amorphous InGaZnO4, O atom (bonded to 1 Ga and 2 Zn; 2.74 Å from the defect) at an O vacancy holding two H (charge +2; as one H on metal and a hydroxyl; the missing O was bonded to 2 Ga and 1 Zn; nearest metals Ga at 1.8 Å, Ga at 1.9 Å, Zn at 2.5 Å, Zn at 3.9 Å and Ga at 3.9 Å) | r²SCAN (remark: such values missed their lab check; a learned potential made the glass) | ¹⁷O quadrupolar coupling constant C_Q: 5.98 MHz | quadrupole asymmetry parameter η: 0.31
amorphous In-Ga-Zn oxide (In:Ga:Zn = 2:1:1), O atom (bonded to 1 In, 1 Ga and 1 Zn at 1.82 to 2.06 Å), defect-free, quenched sample 7 | LAK on r2SCAN geometries (remark: such values missed their lab check; a learned potential made the glass) | ¹⁷O quadrupolar coupling constant C_Q: 4.96 MHz